Relaxed structures from a DFT study of an adlayer of MoO3 on Mo(321)

They can include metastable forms and reference structures, such as a clean host or a free molecule. Learned potentials proposed many of the starting structures, and made any amorphous part.

A slab (Mo69O9), relaxed in rev-vdW-DF2 with the first 30 atoms held:
78
Lattice="9.9571 0 0 -1.9914 11.1768 0 0 0 25" pbc="T T F"
Mo 0 0 6
Mo 7.966 1.863 6
Mo 5.974 3.726 6
Mo 3.983 5.588 6
Mo 1.991 7.451 6
Mo 0 9.314 6
Mo 2.987 0.532 6.841
Mo 0.996 2.395 6.841
Mo 8.961 4.258 6.841
Mo 6.97 6.121 6.841
Mo 4.978 7.983 6.841
Mo 2.987 9.846 6.841
Mo 5.974 1.065 7.683
Mo 3.983 2.927 7.683
Mo 1.991 4.79 7.683
Mo 0 6.653 7.683
Mo 7.966 8.516 7.683
Mo 5.974 10.379 7.683
Mo 8.961 1.597 8.525
Mo 6.97 3.46 8.525
Mo 4.978 5.322 8.525
Mo 2.987 7.185 8.525
Mo 0.996 9.048 8.525
Mo -0.996 10.911 8.525
Mo 3.983 0.266 9.366
Mo 1.991 2.129 9.366
Mo 0 3.992 9.366
Mo 7.966 5.854 9.366
Mo 5.974 7.717 9.366
Mo 3.983 9.58 9.366
Mo 6.968 0.806 10.207
Mo 4.991 2.666 10.224
Mo 2.993 4.525 10.194
Mo 1.011 6.393 10.174
Mo -0.986 8.266 10.2
Mo 6.965 10.116 10.166
Mo 0.024 1.323 11.032
Mo 7.979 3.196 11.082
Mo 6.022 5.052 11.074
Mo 4.034 6.897 11.083
Mo 2.049 8.757 11.05
Mo 0.05 10.631 11.074
Mo -0.947 5.609 11.834
Mo 2.999 1.842 11.926
Mo 0.991 3.749 11.877
Mo 7.017 7.428 11.911
Mo 5.01 9.285 11.875
Mo 3.019 11.169 11.931
Mo 7.982 0.509 12.737
Mo 0.072 7.936 12.737
Mo 7.942 9.872 12.675
Mo 6.014 2.413 12.801
Mo 3.981 4.204 12.764
Mo 2.028 6.112 12.758
Mo 0.913 1.192 13.543
Mo 9.021 2.958 13.479
Mo 0.942 10.278 13.547
Mo 5.045 6.555 13.645
Mo 3.051 8.591 13.617
Mo 7.112 4.846 13.656
Mo -0.003 5.37 14.334
Mo 8.058 7.317 14.262
Mo 5.876 9.092 14.325
Mo 4.053 11.004 14.254
Mo 3.72 1.523 14.364
Mo 1.961 3.579 14.41
O 0.019 8.631 14.779
O 5.678 1.81 14.906
Mo -1.387 10.034 15.033
O 2.111 0.285 15.071
Mo 4.973 3.828 15.138
Mo 2.777 6.327 15.288
O 6.814 4.266 15.46
O 4.589 5.809 15.636
O 2.629 8.089 15.605
O 7.293 8.658 15.695
O 3.264 2.921 15.818
O 1.357 5.082 15.797

A slab (Mo70O12), relaxed in rev-vdW-DF2 with the first 30 atoms held:
82
Lattice="9.9571 0 0 -1.9914 11.1768 0 0 0 25" pbc="T T F"
Mo 0 0 6
Mo 7.966 1.863 6
Mo 5.974 3.726 6
Mo 3.983 5.588 6
Mo 1.991 7.451 6
Mo 0 9.314 6
Mo 2.987 0.532 6.841
Mo 0.996 2.395 6.841
Mo 8.961 4.258 6.841
Mo 6.97 6.121 6.841
Mo 4.978 7.983 6.841
Mo 2.987 9.846 6.841
Mo 5.974 1.065 7.683
Mo 3.983 2.927 7.683
Mo 1.991 4.79 7.683
Mo 0 6.653 7.683
Mo 7.966 8.516 7.683
Mo 5.974 10.379 7.683
Mo 8.961 1.597 8.525
Mo 6.97 3.46 8.525
Mo 4.978 5.322 8.525
Mo 2.987 7.185 8.525
Mo 0.996 9.048 8.525
Mo -0.996 10.911 8.525
Mo 3.983 0.266 9.366
Mo 1.991 2.129 9.366
Mo 0 3.992 9.366
Mo 7.966 5.854 9.366
Mo 5.974 7.717 9.366
Mo 3.983 9.58 9.366
Mo 6.965 0.811 10.186
Mo 4.986 2.682 10.216
Mo 2.987 4.532 10.196
Mo 1.01 6.394 10.179
Mo -0.99 8.265 10.198
Mo 6.958 10.122 10.177
Mo 0.03 1.338 11.047
Mo 2.042 8.758 11.043
Mo 7.98 3.191 11.08
Mo 6.019 5.048 11.068
Mo 4.042 6.904 11.081
Mo 0.041 10.631 11.076
Mo -0.943 5.579 11.832
Mo 5.003 0.015 11.861
Mo 3.018 1.848 11.908
Mo 1.005 3.736 11.877
Mo 7.011 7.435 11.908
Mo 4.998 9.305 11.899
Mo 7.979 0.529 12.724
Mo 2.022 6.12 12.749
Mo 0.047 7.939 12.736
Mo 7.94 9.856 12.675
Mo 6.035 2.385 12.812
Mo 3.977 4.205 12.766
Mo 0.986 10.292 13.507
Mo 0.918 1.097 13.566
Mo 9.021 2.942 13.65
Mo 7.08 4.843 13.62
Mo 5.036 6.597 13.612
Mo 3.088 8.612 13.58
Mo 3.766 1.538 14.349
Mo 0.021 5.357 14.326
Mo 8.018 7.252 14.27
Mo 4.012 11.019 14.314
Mo 1.958 3.59 14.403
Mo 6.041 9.209 14.397
O 0.161 8.587 14.755
O 5.682 1.914 14.915
O 2.261 0.287 15.064
Mo 4.946 3.91 15.141
Mo -1.202 9.968 15.198
Mo 2.767 6.399 15.283
Mo 8.675 0.705 15.528
O 6.741 4.431 15.468
O 8.577 2.513 15.571
O 4.564 5.87 15.622
O 2.732 8.167 15.593
O 7.472 8.479 15.738
O 3.277 2.933 15.798
O 1.39 5.107 15.793
O 5.278 10.571 15.828
O -1.973 11.124 16.579

A slab (Mo70O12), relaxed in rev-vdW-DF2 with the first 30 atoms held:
82
Lattice="9.9571 0 0 -1.9914 11.1768 0 0 0 25" pbc="T T F"
Mo 0 0 6
Mo 7.966 1.863 6
Mo 5.974 3.726 6
Mo 3.983 5.588 6
Mo 1.991 7.451 6
Mo 0 9.314 6
Mo 2.987 0.532 6.841
Mo 0.996 2.395 6.841
Mo 8.961 4.258 6.841
Mo 6.97 6.121 6.841
Mo 4.978 7.983 6.841
Mo 2.987 9.846 6.841
Mo 5.974 1.065 7.683
Mo 3.983 2.927 7.683
Mo 1.991 4.79 7.683
Mo 0 6.653 7.683
Mo 7.966 8.516 7.683
Mo 5.974 10.379 7.683
Mo 8.961 1.597 8.525
Mo 6.97 3.46 8.525
Mo 4.978 5.322 8.525
Mo 2.987 7.185 8.525
Mo 0.996 9.048 8.525
Mo -0.996 10.911 8.525
Mo 3.983 0.266 9.366
Mo 1.991 2.129 9.366
Mo 0 3.992 9.366
Mo 7.966 5.854 9.366
Mo 5.974 7.717 9.366
Mo 3.983 9.58 9.366
Mo 6.97 0.815 10.186
Mo 4.989 2.684 10.212
Mo 2.982 4.537 10.195
Mo 1.002 6.4 10.189
Mo -0.989 8.271 10.2
Mo 6.965 10.122 10.19
Mo 2.037 8.747 11.028
Mo 0.031 1.335 11.06
Mo 7.989 3.191 11.086
Mo 6.012 5.045 11.069
Mo 4.04 6.905 11.076
Mo 0.034 10.63 11.06
Mo 5.011 0.027 11.848
Mo -0.946 5.595 11.848
Mo 3.022 1.871 11.9
Mo 1.003 3.738 11.893
Mo 7.002 7.438 11.878
Mo 4.988 9.311 11.896
Mo 7.972 0.527 12.716
Mo 2.038 6.126 12.737
Mo 7.951 9.836 12.746
Mo 6.03 2.393 12.819
Mo 3.973 4.201 12.77
Mo 0.061 7.972 12.795
Mo 1.073 10.332 13.435
Mo 0.944 1.079 13.554
Mo 7.089 4.821 13.62
Mo 5.004 6.591 13.614
Mo 3.032 8.636 13.579
Mo 9.05 2.94 13.671
Mo 0.058 5.487 14.329
Mo 7.879 7.217 14.257
Mo 4.037 11.048 14.322
Mo 3.76 1.553 14.35
Mo 1.929 3.599 14.42
Mo 5.991 9.151 14.387
O 5.68 1.922 14.922
O -0.185 7.651 14.919
O 2.287 0.173 15.012
Mo 4.939 3.916 15.143
Mo -1.098 9.711 15.15
Mo 2.768 6.413 15.296
Mo 8.822 0.632 15.475
O 6.751 4.418 15.464
O 8.64 2.423 15.596
O 4.564 5.88 15.634
O 2.641 8.177 15.589
O 3.275 2.934 15.807
O 1.432 5.1 15.806
O 7.389 8.436 15.762
O 5.34 10.576 15.798
O -1.839 10.994 16.479

A slab (Mo70O12), relaxed in rev-vdW-DF2 with the first 30 atoms held:
82
Lattice="9.9571 0 0 -1.9914 11.1768 0 0 0 25" pbc="T T F"
Mo 0 0 6
Mo 7.966 1.863 6
Mo 5.974 3.726 6
Mo 3.983 5.588 6
Mo 1.991 7.451 6
Mo 0 9.314 6
Mo 2.987 0.532 6.841
Mo 0.996 2.395 6.841
Mo 8.961 4.258 6.841
Mo 6.97 6.121 6.841
Mo 4.978 7.983 6.841
Mo 2.987 9.846 6.841
Mo 5.974 1.065 7.683
Mo 3.983 2.927 7.683
Mo 1.991 4.79 7.683
Mo 0 6.653 7.683
Mo 7.966 8.516 7.683
Mo 5.974 10.379 7.683
Mo 8.961 1.597 8.525
Mo 6.97 3.46 8.525
Mo 4.978 5.322 8.525
Mo 2.987 7.185 8.525
Mo 0.996 9.048 8.525
Mo -0.996 10.911 8.525
Mo 3.983 0.266 9.366
Mo 1.991 2.129 9.366
Mo 0 3.992 9.366
Mo 7.966 5.854 9.366
Mo 5.974 7.717 9.366
Mo 3.983 9.58 9.366
Mo 6.978 0.817 10.19
Mo 4.989 2.684 10.201
Mo 2.984 4.532 10.19
Mo 1.004 6.405 10.19
Mo -0.985 8.272 10.2
Mo 6.967 10.121 10.19
Mo 0.056 1.326 11.065
Mo 7.998 3.184 11.07
Mo 6.012 5.045 11.056
Mo 4.038 6.914 11.065
Mo 2.024 8.773 11.07
Mo 0.038 10.633 11.057
Mo 5.029 0.02 11.839
Mo -0.945 5.608 11.838
Mo 3.026 1.849 11.885
Mo 1.013 3.721 11.887
Mo 7.008 7.438 11.884
Mo 4.995 9.309 11.888
Mo 8.001 0.525 12.725
Mo 2.026 6.113 12.724
Mo 6.038 2.392 12.821
Mo 3.977 4.213 12.759
Mo 0.062 7.979 12.821
Mo 7.96 9.802 12.759
Mo 1.013 1.005 13.597
Mo 9.046 3.022 13.587
Mo 7.091 4.805 13.588
Mo 4.996 6.593 13.598
Mo 3.072 8.609 13.587
Mo 1.116 10.393 13.587
Mo 3.869 1.62 14.266
Mo 0.079 5.452 14.315
Mo 7.851 7.209 14.266
Mo 4.06 11.041 14.315
Mo 1.971 3.517 14.402
Mo 5.952 9.106 14.401
O 5.782 1.924 14.954
O -0.192 7.513 14.952
Mo 5.016 3.946 15.158
Mo -0.958 9.536 15.159
Mo 8.746 0.753 15.273
Mo 2.774 6.343 15.273
O 6.803 4.477 15.477
O 0.827 10.068 15.477
O 0.606 0.291 15.626
O 8.681 2.516 15.571
O 4.589 5.878 15.628
O 2.709 8.105 15.572
O 3.374 2.915 15.777
O 1.444 5.019 15.788
O 7.357 8.506 15.777
O 5.424 10.608 15.787

A slab (Mo70O12), relaxed in rev-vdW-DF2 with the first 30 atoms held:
82
Lattice="9.9571 0 0 -1.9914 11.1768 0 0 0 25" pbc="T T F"
Mo 0 0 6
Mo 7.966 1.863 6
Mo 5.974 3.726 6
Mo 3.983 5.588 6
Mo 1.991 7.451 6
Mo 0 9.314 6
Mo 2.987 0.532 6.841
Mo 0.996 2.395 6.841
Mo 8.961 4.258 6.841
Mo 6.97 6.121 6.841
Mo 4.978 7.983 6.841
Mo 2.987 9.846 6.841
Mo 5.974 1.065 7.683
Mo 3.983 2.927 7.683
Mo 1.991 4.79 7.683
Mo 0 6.653 7.683
Mo 7.966 8.516 7.683
Mo 5.974 10.379 7.683
Mo 8.961 1.597 8.525
Mo 6.97 3.46 8.525
Mo 4.978 5.322 8.525
Mo 2.987 7.185 8.525
Mo 0.996 9.048 8.525
Mo -0.996 10.911 8.525
Mo 3.983 0.266 9.366
Mo 1.991 2.129 9.366
Mo 0 3.992 9.366
Mo 7.966 5.854 9.366
Mo 5.974 7.717 9.366
Mo 3.983 9.58 9.366
Mo 6.966 0.816 10.158
Mo 4.975 2.674 10.198
Mo 2.993 4.536 10.201
Mo 1.003 6.385 10.222
Mo -0.985 8.249 10.211
Mo 6.983 10.118 10.192
Mo 0.018 1.306 11.049
Mo 2.036 8.751 11.049
Mo 7.969 3.198 11.08
Mo 5.997 5.071 11.083
Mo 4.008 6.909 11.052
Mo 0.043 10.6 11.065
Mo 4.995 9.335 11.844
Mo 4.958 0.021 11.901
Mo 2.995 1.902 11.876
Mo 0.991 3.716 11.894
Mo -0.984 5.584 11.925
Mo 6.995 7.466 11.886
Mo 7.942 0.488 12.691
Mo 6.001 2.359 12.743
Mo 3.994 4.25 12.751
Mo 2.052 6.008 12.837
Mo 0.06 7.944 12.764
Mo 8.019 9.802 12.806
Mo 1.028 0.992 13.46
Mo 2.961 8.534 13.501
Mo 8.845 2.812 13.628
Mo 4.973 6.78 13.577
Mo 1.043 10.512 13.565
Mo 6.917 4.966 13.695
Mo 5.847 9.108 14.252
Mo 3.86 1.621 14.392
Mo 1.701 3.346 14.391
O 5.441 3.547 14.4
Mo -0.233 5.247 14.359
Mo 8.069 7.391 14.365
Mo 4.02 11.103 14.395
O 1.131 8.704 14.566
O 7.757 9.41 14.937
O 0.224 1.964 15.074
Mo 8.753 0.374 15.174
O 8.078 3.973 15.183
O 5.516 5.845 15.286
Mo 1.617 6.859 15.283
Mo 3.814 4.936 15.407
Mo 6.889 2.324 15.502
O -0.406 6.827 15.653
O 5.294 1.214 15.827
O 3.129 3.157 15.804
O 5.327 10.266 15.792
O 2.791 6.078 16.529
O 8.024 1.54 16.664

A slab (Mo71O15), relaxed in rev-vdW-DF2 with the first 30 atoms held:
86
Lattice="9.9571 0 0 -1.9914 11.1768 0 0 0 25" pbc="T T F"
Mo 0 0 6
Mo 7.966 1.863 6
Mo 5.974 3.726 6
Mo 3.983 5.588 6
Mo 1.991 7.451 6
Mo 0 9.314 6
Mo 2.987 0.532 6.841
Mo 0.996 2.395 6.841
Mo 8.961 4.258 6.841
Mo 6.97 6.121 6.841
Mo 4.978 7.983 6.841
Mo 2.987 9.846 6.841
Mo 5.974 1.065 7.683
Mo 3.983 2.927 7.683
Mo 1.991 4.79 7.683
Mo 0 6.653 7.683
Mo 7.966 8.516 7.683
Mo 5.974 10.379 7.683
Mo 8.961 1.597 8.525
Mo 6.97 3.46 8.525
Mo 4.978 5.322 8.525
Mo 2.987 7.185 8.525
Mo 0.996 9.048 8.525
Mo -0.996 10.911 8.525
Mo 3.983 0.266 9.366
Mo 1.991 2.129 9.366
Mo 0 3.992 9.366
Mo 7.966 5.854 9.366
Mo 5.974 7.717 9.366
Mo 3.983 9.58 9.366
Mo 6.97 0.809 10.182
Mo 4.987 2.684 10.21
Mo 2.982 4.537 10.192
Mo 1 6.398 10.201
Mo -0.991 8.259 10.208
Mo 6.96 10.124 10.18
Mo 0.034 1.334 11.046
Mo 6.012 5.05 11.05
Mo 7.989 3.193 11.071
Mo 4.029 6.907 11.082
Mo 2.035 8.759 11.056
Mo 0.039 10.629 11.069
Mo 5.013 0.021 11.849
Mo 3.024 1.853 11.891
Mo 1.012 3.736 11.873
Mo -0.944 5.593 11.867
Mo 6.996 7.442 11.879
Mo 4.997 9.304 11.9
Mo 7.99 0.529 12.714
Mo 7.947 9.829 12.692
Mo 6.043 2.381 12.793
Mo 3.982 4.215 12.764
Mo 2.02 6.12 12.764
Mo 0.022 7.938 12.815
Mo 1.011 10.326 13.486
Mo 0.925 1.103 13.557
Mo 7.052 4.821 13.558
Mo 5.037 6.619 13.599
Mo 3.094 8.617 13.602
Mo 9.034 2.954 13.653
Mo 3.788 1.546 14.33
Mo 7.936 7.201 14.325
Mo 4.029 11.032 14.309
Mo 1.97 3.566 14.395
Mo 0.016 5.33 14.4
Mo 6.046 9.232 14.389
O 0.356 8.723 14.749
O 5.704 1.915 14.899
O 2.267 0.313 15.056
Mo 4.98 3.918 15.135
Mo -1.128 9.994 15.188
Mo 2.789 6.357 15.282
O 6.767 4.436 15.437
Mo 8.701 0.718 15.533
O 8.579 2.522 15.574
O 4.602 5.866 15.621
O 2.802 8.126 15.593
O 3.328 2.939 15.789
O 1.496 5.006 15.811
O 5.291 10.596 15.824
O -0.962 6.249 15.935
O 7.4 8.512 15.921
O -1.93 11.139 16.563
Mo 8.228 7.346 17.275
O -0.552 8.196 18.167
O 7.161 6.554 18.329

A slab (Mo71O15), relaxed in rev-vdW-DF2 with the first 30 atoms held:
86
Lattice="9.9571 0 0 -1.9914 11.1768 0 0 0 25" pbc="T T F"
Mo 0 0 6
Mo 7.966 1.863 6
Mo 5.974 3.726 6
Mo 3.983 5.588 6
Mo 1.991 7.451 6
Mo 0 9.314 6
Mo 2.987 0.532 6.841
Mo 0.996 2.395 6.841
Mo 8.961 4.258 6.841
Mo 6.97 6.121 6.841
Mo 4.978 7.983 6.841
Mo 2.987 9.846 6.841
Mo 5.974 1.065 7.683
Mo 3.983 2.927 7.683
Mo 1.991 4.79 7.683
Mo 0 6.653 7.683
Mo 7.966 8.516 7.683
Mo 5.974 10.379 7.683
Mo 8.961 1.597 8.525
Mo 6.97 3.46 8.525
Mo 4.978 5.322 8.525
Mo 2.987 7.185 8.525
Mo 0.996 9.048 8.525
Mo -0.996 10.911 8.525
Mo 3.983 0.266 9.366
Mo 1.991 2.129 9.366
Mo 0 3.992 9.366
Mo 7.966 5.854 9.366
Mo 5.974 7.717 9.366
Mo 3.983 9.58 9.366
Mo 6.97 0.806 10.192
Mo 4.982 2.679 10.212
Mo 2.996 4.532 10.197
Mo 1.002 6.397 10.193
Mo -0.987 8.259 10.198
Mo 6.965 10.121 10.177
Mo 0.036 1.331 11.039
Mo 7.968 3.198 11.053
Mo 6.007 5.048 11.064
Mo 4.026 6.91 11.082
Mo 2.041 8.756 11.054
Mo 0.048 10.627 11.071
Mo -0.954 5.615 11.846
Mo 5.017 0.023 11.863
Mo 3.003 1.85 11.909
Mo 1.004 3.741 11.882
Mo 6.992 7.444 11.883
Mo 4.999 9.3 11.912
Mo 8.017 0.538 12.714
Mo 7.958 9.824 12.676
Mo 6.03 2.377 12.814
Mo 3.977 4.217 12.771
Mo 2.025 6.119 12.763
Mo 0.034 7.933 12.798
Mo 9.039 3.04 13.522
Mo 1.011 10.303 13.497
Mo 0.902 1.049 13.584
Mo 7.07 4.816 13.59
Mo 5.047 6.603 13.611
Mo 3.1 8.61 13.615
Mo 3.756 1.543 14.345
Mo 7.945 7.221 14.316
Mo 4.016 11.05 14.323
Mo 1.897 3.558 14.428
Mo -0.011 5.396 14.408
Mo 6.044 9.273 14.398
O 0.263 8.704 14.763
O 5.672 1.918 14.91
O 2.263 0.277 15.073
O 0.135 2.214 15.128
Mo 4.93 3.901 15.139
Mo 2.788 6.304 15.28
Mo -1.173 10.008 15.262
Mo 8.771 0.669 15.364
O 6.756 4.35 15.446
O 4.626 5.881 15.614
O 2.78 8.084 15.571
O 3.299 2.903 15.811
O 1.443 5.023 15.831
O 5.298 10.653 15.811
O 7.366 8.506 15.931
O -1.01 6.247 15.963
O -1.965 11.09 16.613
Mo 8.137 7.314 17.295
O -0.667 8.14 18.238
O 7.039 6.501 18.3

A slab (Mo71O15), relaxed in rev-vdW-DF2 with the first 30 atoms held:
86
Lattice="9.9571 0 0 -1.9914 11.1768 0 0 0 25" pbc="T T F"
Mo 0 0 6
Mo 7.966 1.863 6
Mo 5.974 3.726 6
Mo 3.983 5.588 6
Mo 1.991 7.451 6
Mo 0 9.314 6
Mo 2.987 0.532 6.841
Mo 0.996 2.395 6.841
Mo 8.961 4.258 6.841
Mo 6.97 6.121 6.841
Mo 4.978 7.983 6.841
Mo 2.987 9.846 6.841
Mo 5.974 1.065 7.683
Mo 3.983 2.927 7.683
Mo 1.991 4.79 7.683
Mo 0 6.653 7.683
Mo 7.966 8.516 7.683
Mo 5.974 10.379 7.683
Mo 8.961 1.597 8.525
Mo 6.97 3.46 8.525
Mo 4.978 5.322 8.525
Mo 2.987 7.185 8.525
Mo 0.996 9.048 8.525
Mo -0.996 10.911 8.525
Mo 3.983 0.266 9.366
Mo 1.991 2.129 9.366
Mo 0 3.992 9.366
Mo 7.966 5.854 9.366
Mo 5.974 7.717 9.366
Mo 3.983 9.58 9.366
Mo 6.981 0.796 10.177
Mo 4.974 2.673 10.194
Mo 2.988 4.538 10.201
Mo 0.997 6.407 10.207
Mo -1 8.249 10.216
Mo 6.971 10.128 10.21
Mo 7.993 3.207 11.048
Mo 6.003 5.066 11.037
Mo 2.023 8.758 11.05
Mo 0.008 1.347 11.07
Mo 4.02 6.917 11.08
Mo 0.006 10.622 11.061
Mo 2.98 1.889 11.865
Mo 1.002 3.726 11.908
Mo -0.968 5.594 11.891
Mo 6.995 7.48 11.878
Mo 4.99 9.309 11.917
Mo 2.986 11.172 11.889
Mo 5.955 2.369 12.62
Mo 7.955 0.555 12.721
Mo 3.987 4.205 12.799
Mo 2.024 6.07 12.756
Mo 0.01 7.936 12.825
Mo 7.942 9.865 12.808
Mo 1.01 10.408 13.419
Mo 7.031 4.825 13.493
Mo 0.969 1.063 13.587
Mo 5.068 6.639 13.562
Mo 8.944 3.006 13.652
Mo 2.953 8.493 13.658
Mo 6.002 0.001 14.388
Mo 3.803 1.589 14.38
Mo 0.024 5.44 14.434
Mo 7.982 7.207 14.372
Mo 5.869 9.115 14.441
Mo 1.905 3.534 14.464
O 1.075 8.687 14.48
O 2.307 0.238 15.09
O 0.165 2.152 15.149
Mo 5.311 3.439 15.128
O 7.307 3.618 15.087
Mo 3.023 6.089 15.138
O 4.262 7.805 15.122
Mo 8.822 0.518 15.207
O 4.898 5.378 15.425
Mo -0.989 9.84 15.523
O 5.418 1.42 15.662
O 3.351 2.983 15.787
O 1.533 5.071 15.815
O 5.339 10.533 15.782
O 7.296 8.412 15.915
O -0.941 6.293 16
O 7.994 10.964 16.614
O 0.219 9.03 16.971
Mo -1.177 7.85 17.135
O 8.146 7.897 18.709

A slab (Mo72O18), relaxed in rev-vdW-DF2 with the first 30 atoms held:
90
Lattice="9.9571 0 0 -1.9914 11.1768 0 0 0 25" pbc="T T F"
Mo 0 0 6
Mo 7.966 1.863 6
Mo 5.974 3.726 6
Mo 3.983 5.588 6
Mo 1.991 7.451 6
Mo 0 9.314 6
Mo 2.987 0.532 6.841
Mo 0.996 2.395 6.841
Mo 8.961 4.258 6.841
Mo 6.97 6.121 6.841
Mo 4.978 7.983 6.841
Mo 2.987 9.846 6.841
Mo 5.974 1.065 7.683
Mo 3.983 2.927 7.683
Mo 1.991 4.79 7.683
Mo 0 6.653 7.683
Mo 7.966 8.516 7.683
Mo 5.974 10.379 7.683
Mo 8.961 1.597 8.525
Mo 6.97 3.46 8.525
Mo 4.978 5.322 8.525
Mo 2.987 7.185 8.525
Mo 0.996 9.048 8.525
Mo -0.996 10.911 8.525
Mo 3.983 0.266 9.366
Mo 1.991 2.129 9.366
Mo 0 3.992 9.366
Mo 7.966 5.854 9.366
Mo 5.974 7.717 9.366
Mo 3.983 9.58 9.366
Mo 6.975 0.811 10.187
Mo 4.981 2.684 10.209
Mo 2.991 4.532 10.199
Mo 0.996 6.397 10.216
Mo -0.989 8.249 10.197
Mo 6.961 10.13 10.198
Mo 7.977 3.182 11.026
Mo 2.03 8.769 11.035
Mo 0.031 10.625 11.041
Mo 0.034 1.341 11.051
Mo 5.991 5.049 11.083
Mo 3.995 6.91 11.072
Mo 5.025 0.022 11.864
Mo 3.018 1.875 11.902
Mo 1.025 3.74 11.893
Mo -0.99 5.587 11.881
Mo 6.951 7.46 11.87
Mo 4.969 9.311 11.931
Mo 8.005 0.532 12.742
Mo 7.969 9.842 12.712
Mo 6.033 2.41 12.818
Mo 3.967 4.256 12.783
Mo 1.978 6.077 12.755
Mo 0.012 7.963 12.799
Mo 1.095 10.385 13.409
Mo 0.952 1.036 13.561
Mo 9.005 3.001 13.553
Mo 7.036 4.766 13.569
Mo 5.007 6.678 13.593
Mo 3.014 8.53 13.582
Mo 7.901 7.229 14.299
Mo 4.027 11.159 14.339
Mo 3.777 1.561 14.371
Mo 0.044 5.483 14.406
Mo 1.831 3.544 14.537
Mo 5.991 9.236 14.485
O 0.809 8.757 14.623
O 5.629 2.105 14.92
O 2.316 0.23 15.022
O 0.275 2.174 15.132
O 6.063 5.71 15.118
Mo -1.026 9.784 15.144
Mo 4.685 4.057 15.171
O 4.32 7.916 15.233
Mo 8.771 0.622 15.397
O -0.779 6.702 15.8
O 5.25 10.6 15.844
O 3.244 2.815 15.857
O 7.441 8.446 15.903
O 0.632 4.445 16.044
Mo 8.776 3.612 16.138
O -1.878 10.911 16.434
O 3.77 5.287 16.479
O 8.155 1.987 16.72
Mo 4.26 6.973 16.925
O 7.926 4.924 17.167
Mo 7.83 6.854 17.249
O 5.945 7.064 17.649
O 3.156 7.685 17.981
O 8.634 7.388 18.618

A slab (Mo72O18), relaxed in rev-vdW-DF2 with the first 30 atoms held:
90
Lattice="9.9571 0 0 -1.9914 11.1768 0 0 0 25" pbc="T T F"
Mo 0 0 6
Mo 7.966 1.863 6
Mo 5.974 3.726 6
Mo 3.983 5.588 6
Mo 1.991 7.451 6
Mo 0 9.314 6
Mo 2.987 0.532 6.841
Mo 0.996 2.395 6.841
Mo 8.961 4.258 6.841
Mo 6.97 6.121 6.841
Mo 4.978 7.983 6.841
Mo 2.987 9.846 6.841
Mo 5.974 1.065 7.683
Mo 3.983 2.927 7.683
Mo 1.991 4.79 7.683
Mo 0 6.653 7.683
Mo 7.966 8.516 7.683
Mo 5.974 10.379 7.683
Mo 8.961 1.597 8.525
Mo 6.97 3.46 8.525
Mo 4.978 5.322 8.525
Mo 2.987 7.185 8.525
Mo 0.996 9.048 8.525
Mo -0.996 10.911 8.525
Mo 3.983 0.266 9.366
Mo 1.991 2.129 9.366
Mo 0 3.992 9.366
Mo 7.966 5.854 9.366
Mo 5.974 7.717 9.366
Mo 3.983 9.58 9.366
Mo 6.972 0.79 10.182
Mo 4.98 2.667 10.213
Mo 2.982 4.538 10.181
Mo 0.989 6.391 10.189
Mo -0.991 8.268 10.224
Mo 6.976 10.107 10.195
Mo 0.028 1.324 11.044
Mo 7.988 3.189 11.035
Mo 2.031 8.756 11.043
Mo 5.995 5.041 11.085
Mo 4.013 6.921 11.06
Mo 0.053 10.625 11.056
Mo 5.023 -0.001 11.886
Mo 3.01 1.891 11.894
Mo 0.984 3.735 11.904
Mo 8.945 5.604 11.868
Mo 6.982 7.428 11.942
Mo 5.001 9.313 11.897
Mo 7.992 0.553 12.732
Mo 6.024 2.316 12.717
Mo 3.927 4.253 12.712
Mo 1.987 6.131 12.724
Mo 0.042 7.999 12.802
Mo 7.963 9.873 12.778
Mo 1.081 10.375 13.444
Mo 1.082 1.082 13.524
Mo 6.934 4.677 13.542
Mo 9.04 3.001 13.573
Mo 4.846 6.627 13.607
Mo 3.038 8.544 13.645
Mo -0.042 5.521 14.301
Mo 3.991 1.745 14.449
Mo 7.715 7.08 14.395
Mo 6.046 9.231 14.413
Mo 4.014 10.941 14.417
Mo 1.954 3.748 14.469
O 5.835 2.924 14.677
O -0.356 7.645 14.877
O 2.437 0.382 15.02
O 0.41 2.246 15.088
O 6.12 5.802 15.089
Mo 8.89 0.634 15.232
Mo -1.097 9.725 15.207
Mo 4.56 4.411 15.468
Mo 2.596 6.394 15.594
O 2.477 8.21 15.569
O 7.406 8.496 15.83
O 5.464 10.551 15.817
O 1.155 5.129 15.875
O 5.126 0.787 15.977
O 3.047 2.825 16.013
O 7.992 1.995 16.404
O 0.446 0.02 16.552
O 3.806 5.662 16.76
Mo 1.772 1.452 16.98
Mo 6.267 1.942 17.006
O 5.58 3.589 17.142
O 2.871 0.647 17.979
O 0.903 2.498 17.981
O 6.315 1.317 18.571
